We ran RPBE on a single Ni adatom on Ni(110) and found that its nearest-neighbour distance to Ni at the preferred adsorption site is 2.35 angstrom, its height h at the preferred adsorption site, above the top atom of the clean surface is 1.16 angstrom, its net atomic charge from Bader analysis at the most stable site is -0.03 e and its magnitude of the adatom's Hirshfeld magnetic moment (spin only) at the lowest-energy site is 0.86 μB.